Simulation summary

Formula	Case	Theory	Remark	Result
amorphous InGaZnO4	reaction Zn-O + H2S → Zn-SH + H-O of one molecule with one Zn-O bond, at one 2.06 Å bond picked as typical, with the attacked Zn bonded to 5 O, and the leaving O to 1 Ga, 1 Zn and 2 In at angles of 95°, 104° and 125° to the bond, in the product	r2SCAN+rVV10	a learned potential made the glass; other bonds change too; the molecule falls apart with no barrier	Bader atomic charge Q of the attacked zinc centre 1.25 e; Bader charge of the leaving oxygen -1.30 e; net Bader charge on the reacting molecule's S -0.55 e; net Bader charge on the transferring H 0.59 e
ZnSnO3 (amorphous)	reaction Zn-O + H2O → Zn-OH + H-O of one molecule with one Zn-O bond, at one 1.99 Å bond picked as typical, with the attacked Zn bonded to 4 O, and the leaving O to 4 Zn at angles of 90°, 109° and 113° to the bond, in the product	r2SCAN+rVV10	a learned potential made the glass; other bonds change too; the search may have missed a lower form	Bader atomic charge Q of the attacked zinc centre 1.30 e; Bader charge of the leaving oxygen -1.26 e; net Bader charge on the reacting molecule's O -1.30 e; net Bader charge on the transferring H 0.62 e